First-principles data

compound & space group & case & method & electron affinity [eV] \\
\hline
manganese chromate & Cmcm & (112)-oriented surface, O-terminated, with O beneath, from the bulk band edges & DFT-HSE06 & 5.63 \\